Calculated properties

1. SnCdPb2Se4 in R-3m, rhombohedral, neutral Pb vacancy, 32-atom cell, chemical potentials of the pure elements: DFT (r2SCAN) formation energy 1.48 eV
2. CdUO4 in Cmmm, orthorhombic, neutral O vacancy (3-fold site), periodic cell with 24 atoms: DFT (PBEsol) net spin magnetisation per cell 2 μB